intermetallic TaMnNi5Rh in No. 47, +1.6% uniaxial deformation along [010] | SCAN | magnetic moment 0.7 μB per atom
Pt2TiS5Se in No. 156, -1% biaxial strain parallel to (0001) | r²SCAN+D3(BJ) | V/N 19 A^3/atom
yttrium zirconium oxide (Y2ZrO3) in No. 164 | MACE-MPA-0 (machine-learned potential) (remark: without LO-TO splitting) | top zone-centre optical mode 321 cm⁻¹
Ru2BaSiP in No. 107, -2% uniaxial deformation along [001] | GGA-PBEsol | density of states N(E) averaged over approximately E_F ± 0.2 eV 0.386 states/eV per atom | E_strained − E_unstrained 1.420 meV/atom | stress along the uniaxial loading direction (positive for tension) -1.266 GPa
La4SbP2Te in No. 10 | PET-OMAD-S (machine-learned potential) | lowest optical phonon frequency at Γ (imaginary shown as negative) 53.70 cm⁻¹
intermetallic Fe6CoNi5 in No. 10, at p = 9 GPa | r²SCAN | computed E_gap 0.0 eV
calcium gallium telluride (CaGa2Te4) in No. 66 | HSE06@PBE | computed E_gap 0.9 eV
FrKNaBi in P-3m1, on the lattice of FrKNaSb | PET-MAD-S 1.6 (machine-learned potential) | elastic stiffness coefficient c44 7.66 GPa | Poisson's ratio (Voigt–Reuss–Hill average) 0.196 | speed of sound (longitudinal, polycrystalline) 2.260 km s⁻¹ | shear sound speed (polycrystalline) 1.389 km s⁻¹ | Debye temperature (elastic) 129.4 K
In7P3As3Sb in Imm2, +1.12% shear strain between [100] and [001] | r²SCAN | avg. NN distance r_NN 2.612 Å | minimum distance from As to its nearest neighbors 2.634 Å | maximum distance from As to its first-shell neighbors 2.647 Å
NbTaCN in No. 11 | r²SCAN | volumetric mass density 11.25 g cm⁻³ | avg. NN distance r_NN 2.185 Å
GaAlZn2Ag2Se6 in No. 1, uniaxial strain ∥ [010]: -4.5%, transverse dimensions constant | HISS | electron effective mass 0.16 m_e
magnesium cadmium telluride (Mg2Cd5Te7) in No. 160, +0.75% biaxial strain parallel to (0001) | r²SCAN | V/N 35 A^3/atom
C5H13N3O3 in No. 2, +1% biaxial strain parallel to (001) | PET-OMat-S+D3(BJ) (machine-learned potential) | E_strained − E_unstrained 0.276 meV/atom | average in-plane stress (σ_xx + σ_yy)/2 (tensile > 0) 0.488 GPa
Nb3Si5C8 in No. 156, -1.2% uniaxial deformation along [1-100] | SevenNet-0 (machine-learned potential) | E_strained − E_unstrained 1.148 meV/atom | stress along the uniaxial loading direction (positive for tension) -2.578 GPa
Rb2NaHoF6 in I4/m | GGA-PBEsol | E_f -3.3 eV atom⁻¹
intermetallic Au4Cu3In in No. 139 | r²SCAN | computed E_gap 0.0 eV
cadmium mercury selenide (Cd3HgSe4) in No. 160 | HSE | computed E_g^dir 0.874 eV | hole eff. mass (directional harmonic avg.) 0.199 m_e | shear modulus (VRH average) 16.56 GPa | Hill Young's modulus E_H 44.78 GPa | elastic stiffness coefficient c11 77.90 GPa | elastic stiffness coefficient c12 39.42 GPa
ScIrTiSi2 in C2/m | GGA-PBEsol | density of states N(E) averaged over approximately E_F ± 0.2 eV 0.469 states/eV per atom
ZnCu2GeS2Te2 in No. 5 | HSE | computed E_g^dir 1.094 eV
MgS (magnesium sulfide) in No. 156 | HISS+SOC | computed E_gap 5.1 eV
scandium iron aluminum silicide (Sc2FeAl4Si2) in No. 139 | GGA-PBEsol | lowest optical phonon frequency at Γ (imaginary shown as negative) 118.3 cm⁻¹
intermetallic Mg3GaSn4 in No. 47, -0.5% biaxial strain parallel to (001) | GGA-PBEsol | computed E_gap 0.0 eV
copper molybdenum selenide (Cu2MoSe4) in No. 121, [100]–[001] shear strain: +2.4% | LDA | computed E_g^dir 0.992 eV
Mg7S5Se2 in No. 166 | PET-OMat-S (machine-learned potential) (remark: without LO-TO splitting) | top zone-centre optical mode 363 cm⁻¹